* Zn₇CuO₈ in P4/mmm, #123, -1% biaxial strain in the (110) plane: DFT-PBEsol total magnetic moment per atom 0.03 μB/atom